[MACE-MPA-0 (machine-learned potential)] Cr3Si [Pm-3n], Co substituting for Cr, 1 in 24: substitution energy = 0.4 eV
[HISS] Ag4Zn3 [I4/mmm], neutral Ag vacancy (VAg) (site 1 of 2), supercell size: 35 atoms (remark: doubtful): electronic DOS in a window of about ±0.4 eV centered on the Fermi energy = 0.244 states/eV per atom
[PBEsol] NiCu5Al6 [Cmmm]: wavenumber of the lowest-lying optical phonon at the Brillouin zone centre (negative if imaginary) = -38.37 cm⁻¹
[r2SCAN] AsP3Sn2Zn2 [C2], Si dopant on a P site (SiP) (site 2 of 2), Si doping level: 16.7%: unit cell dimension a = 12.84 Å, unit cell dimension b = 5.693 Å, lattice parameter c = 5.721 Å, mean distance between the dopant and its 4 nearest neighbours = 2.484 Å, volume change per atom = 0.736 %